First-principles data

At the PBEsol level, SrAuP (I-4m2, tetragonal) shows a density of electronic states g(E) within roughly 0.4 eV on either side of the Fermi level of 0.238 states/eV per atom.
At the r2SCAN level, TiRh4ZnCdAl (P4mm, tetragonal) (2/2 superlattice) shows a density of electronic states g(E) within roughly 0.4 eV on either side of the Fermi level of 0.260 states/eV per atom.
According to LDA, ScIr2Ge (I4/mmm, tetragonal) has a density of electronic states g(E) within roughly 0.4 eV on either side of the Fermi level of 0.261 states/eV per atom.
According to r2SCAN-L, Hf2Al (Cmcm, orthorhombic) has a density of electronic states g(E) within roughly 0.4 eV on either side of the Fermi level of 0.789 states/eV per atom.
According to PBEsol, Ta3Ti3Ge2 (R32, rhombohedral) (1/1 superlattice) has a density of electronic states g(E) within roughly 0.4 eV on either side of the Fermi level of 1.217 states/eV per atom.
According to vdW-DF-cx, TiPdAu (Cmmm) (1 + 1 superlattice) has a density of electronic states g(E) within roughly 0.4 eV on either side of the Fermi level of 0.548 states/eV per atom.
At the PBEsol level, Ca2PdIrIn (Pmmn) (2 + 2 superlattice) shows a density of electronic states g(E) within roughly 0.4 eV on either side of the Fermi level of 0.476 states/eV per atom.
According to r2SCAN, Y2PdPb (P2_1/m, monoclinic) has a density of electronic states g(E) within roughly 0.4 eV on either side of the Fermi level of 0.410 states/eV per atom.
According to HSE12s, Pd2AgZn (P4/mmm) has a density of electronic states g(E) within roughly 0.4 eV on either side of the Fermi level of 0.194 states/eV per atom.
At the PBEsol level, MgZrCo4 (F-43m, cubic) shows a density of electronic states g(E) within roughly 0.4 eV on either side of the Fermi level of 1.224 states/eV per atom, a spin polarization around the Fermi energy of -42.15 %, a maximum local spin moment of 0.844 μ_B, a MAE per atom (> 0 for easy axis) of 0.000 meV atom⁻¹, a MAE per unit volume (positive for easy-axis anisotropy) of 0.000 MJ/m³ and a μ_orb of the most magnetic element of 0.061 μ_B.
At the PBEsol level, CaCuAuSn2 (P2/m, monoclinic) (1/1 superlattice) shows a density of electronic states g(E) within roughly 0.4 eV on either side of the Fermi level of 0.375 states/eV per atom, a G_VRH of 23.37 GPa, a polycrystalline Young's modulus (Hill) of 63.12 GPa, a Poisson's ratio (Voigt–Reuss–Hill average) of 0.350, a longitudinal wave speed cL in a polycrystal of 3.566 km/s and a vt (polycrystal) of 1.712 km/s.
At the HSE06 level, Ti2HfTaC2N2 (Cm, monoclinic) (1/1 superlattice) shows a density of electronic states g(E) within roughly 0.4 eV on either side of the Fermi level of 0.287 states/eV per atom.